SrRh2SiGe [I4mm, No. 107], V_{Ge}×, 25-atom supercell by r2SCAN => electronic DOS in a window of about ±0.4 eV centered on the Fermi energy 0.368 states/eV per atom
As3Se2 [R-3m, No. 166], V_{As}× (3-fold site), 35-atom supercell by rVV10 => electronic DOS in a window of about ±0.4 eV centered on the Fermi energy 0.399 states/eV per atom
TaWSe2Te2 [P3m1], neutral Te vacancy (site 3 of 4), 36-atom cell by rev-vdW-DF2 => electronic DOS in a window of about ±0.4 eV centered on the Fermi energy 0.429 states/eV per atom
Tl4InI5 [Immm], (010) surface, 13.7 Å film by mBEEF => calculated direct band gap 2.755 eV
ZrCrB [P4/nmm] by LDA (VWN) => electronic DOS in a window of about ±0.2 eV centered on the Fermi energy 0.632 states/eV per atom
NaPrS2(11-20) surface [R-3m, No. 166], t_film = 6.1 Å by PBEsol => largest on-site spin moment 2.038 μB
In4Ga3AlP8 [Pm, No. 6] by r2SCAN => a 6.944 Å, lattice parameter b 4.003 Å, c 13.21 Å
Ti13Nb3 [Amm2, No. 38] by PBEsol => electronic DOS in a window of about ±0.4 eV centered on the Fermi energy 1.438 states/eV per atom